Computed values

Task: estimate the DFT (r2SCAN) result for monoclinic AuSn3Sr3 [C2/m].
Answer: formation energy -0.79 eV/atom

Task: estimate the DFT (r2SCAN) result for Sr4Ca2V5MoO18 [P4/mmm].
Answer: formation energy -2.96 eV/atom

Task: estimate the DFT (PBEsol) result for tetragonal Ag6Ge2PdRhRu4SiZn3 [P4mm].
Answer: formation energy -0.24 eV/atom

Q: What does hybrid DFT (HSE06) give for rhombohedral Na6Ni3Si34 [R-3m] (without spin polarization)?
A: The formation energy is -0.05 eV/atom.

Task: estimate the r²SCAN+U+rVV10 result for monoclinic O5TaV [Cc].
Answer: formation energy -2.70 eV/atom

Q: What does DFT (r2SCAN) give for orthorhombic CuLi3S8 [P21212]?
A: The formation energy is -0.55 eV/atom.

Task: estimate the DFT (r2SCAN) result for tetragonal NbO4Sr2 [I4/mmm].
Answer: formation energy -3.04 eV/atom

Q: What does r²SCAN+rVV10 give for tetragonal Ba2OP2Sr2 [I4/mmm]?
A: The formation energy is -1.83 eV/atom.

Q: What does r²SCAN+rVV10 give for rhombohedral Cd3Hg3S8Zn2 [R3m]?
A: The formation energy is -0.60 eV/atom.

Task: estimate the r²SCAN+rVV10 result for tetragonal Be4CdTe5 [I-4].
Answer: formation energy -0.45 eV/atom

Q: What does r²SCAN+rVV10 give for tetragonal Ag2Se3Zn2 [I-4m2]?
A: The formation energy is -0.43 eV/atom.

Q: What does r²SCANh give for ScNb3O6 [P63/mcm]?
A: The formation energy is -2.98 eV/atom.

Task: estimate the DFT (r2SCAN) result for Y2W3O12 [P21/c].
Answer: formation energy -2.81 eV/atom
Experiment gives Y2W3O12 (Pbcn) a formation enthalpy of -4740 kJ/mol.

Q: What does r²SCAN+D4 give for Li4Cu2Te3 [P-3m1]?
A: The formation energy is -0.74 eV/atom.

Q: What does r²SCAN+U give for tetragonal O4Pt2Ti [I41/amd]?
A: The formation energy is -1.48 eV/atom.

Task: estimate the DFT (r2SCAN) result for cubic S4Sc3 [Pm-3m].
Answer: formation energy -2.10 eV/atom

Q: What does vdW-DF-cx give for monoclinic iridium ditelluride (IrTe2) [C2/m]?
A: The formation energy is -0.26 eV/atom.

Task: estimate the DFT (r2SCAN) result for tetragonal Ba2CsLaNi8P8 [P4/nmm].
Answer: formation energy -0.85 eV/atom

Q: What does DFT (r2SCAN) give for trigonal Cu3S6Sc2Y [P31m]?
A: The formation energy is -1.52 eV/atom.

Task: estimate the r²SCAN+rVV10 result for rhombohedral Cd4Cl12K4MoTe8W3 [R3].
Answer: formation energy -1.13 eV/atom

Task: estimate the HSE06+D3 result for As2Te2Se [R-3m].
Answer: formation energy -0.01 eV/atom

Task: estimate the r²SCAN+rVV10 result for rhombohedral P2SrTh [R-3m].
Answer: formation energy -1.62 eV/atom

Task: estimate the DFT (PBEsol) result for tetragonal C6Ca2Y [I4/mmm].
Answer: formation energy -0.02 eV/atom

Q: What does r²SCAN+D4 give for PtSe [P42/mmc]?
A: The formation energy is -0.37 eV/atom.